Simulation summary

Rb₂NaV₃F₁₂ [R-3m, #166] was studied in PBE+U, where its lattice constant a equals 7.620 Å and its lattice constant c equals 18.20 Å.

Al2GaP3 [Cm] was studied in DFT (PBEsol), where its density equals 2.946 g/cm³, its mean distance to the nearest neighbour equals 2.362 Å, its lattice constant a equals 6.688 Å, its lattice constant b equals 11.58 Å, its lattice constant c equals 6.688 Å and its β of the conventional cell equals 109.5 °.

Within CHGNet 0.3.0 (machine-learned potential), CaGa₂P₂ [P6₃/mmc, #194] (+2.4% (0001) biaxial strain, out-of-plane dimension fixed) is found to have an energy relative to the unstrained cell of 8.820 meV/atom and a mean in-plane stress, positive in tension of 2.739 GPa.

Within PW91, IrCo3GeSi3 [R3] is found to have a formation energy of -0.43 eV/atom.